First-principles data

Calculations on orthorhombic Hg3 Pb1 Te4 [No. 38] (Imm2 order) with PET-MAD-S 1.6 (machine-learned potential) (remark: doubtful: a label or description may not fit the structure that was computed) yield an E_f of -0.2 eV per atom.